Computed values

Compound	Space group	Functional	Remark	Result	observed
double perovskite AlCa$_2$NbO$_6$	-	PBE+D3	of the electrons alone, at long wavelengths	optical refractive index 2.14; Δn 0.0194	-
AgTe$_2$Tl	I$\bar{4}$m2	PBE+D3	-	calculated E$_{gap}$ 0.00 eV	AgTe2Tl (phase not stated): band gap = 0.6 eV